Calculated properties

[HSEsol] monoclinic GeSbSe in C2/m, two-dimensional crystal, 2 layers: ionization potential = 5.01 eV
[rVV10] monoclinic Pt3S8Sn in P2/m, two-dimensional crystal, 3 layers: ionization potential = 6.03 eV